When an As(i) center in Ca1 F2 in Fm-3m is calculated with r²SCAN (remark: the guest may have taken a host atom's site; this charge state isn't settled), the nearest-neighbor As-Ca distance (charge state -3) is 2.62 angstrom.